Simulation summary

- pristine TiN(100) compared to amorphous Si3N4 bearing NH2 (4.3 nm⁻²) and NH (4.3 nm⁻²), initial uptake of RuO4 after the inhibitor acetylacetone (enol) (100 Pa; a full layer wherever it stays), precursor pressure of 10 Pa: transition-state theory on rev-vdW-DF2//r²SCAN+rVV10 (no better than guessing on published processes) (remark: this method missed its lab check on sticking probabilities; first steps on ideal surfaces, not a film's selectivity; one patch of a glass that a learned potential made; the limits are for a further step that takes 1 s or no time; the slab has a lower form; this approach missed its lab check on selectivity; uptake on TiN(100) is rough) lower-bound log₁₀ uptake-rate ratio, TiN(100)/Si3N4, at 150 °C 7.6, lower-bound log₁₀ uptake-rate ratio, TiN(100)/Si3N4, at 250 °C 6.8, lower-bound log₁₀ uptake-rate ratio, TiN(100)/Si3N4, at 350 °C 5.4, log10(r_TiN(100)/r_Si3N4) upper bound (150 °C) 9.5, log10(r_TiN(100)/r_Si3N4) upper bound (250 °C) 9.0, log10(r_TiN(100)/r_Si3N4) upper bound (350 °C) 7.7